DFT results

We ran r2SCAN on CaIn₃ [#221] (remark: doubtful) and found that its Fermi-surface average of vF is 10.04 10⁵ m/s.

We ran r2SCAN on Si2CGe [P3m1] and found that its density of states within about 0.2 eV of the Fermi energy is 0.184 states/eV per atom, its Fermi-surface average of vF is 4.733 10⁵ m/s, its intraband plasma frequency ωp (isotropic average) is 2.791 eV, its Drude ħω_p (ab-plane component) is 3.132 eV, its c-axis Drude plasma frequency is 1.939 eV and its ⟨ρλ⟩ (orientational average) is 32.31 10⁻¹⁶ Ω m².

When WMoN [#129] is calculated with HSE06 (remark: without LO-TO splitting), the highest-frequency Γ mode without LO–TO splitting is 622 cm^-1.

We ran r2SCAN on YPt₆Sb [#123] and found that its mean atomic volume is 17 A^3/atom.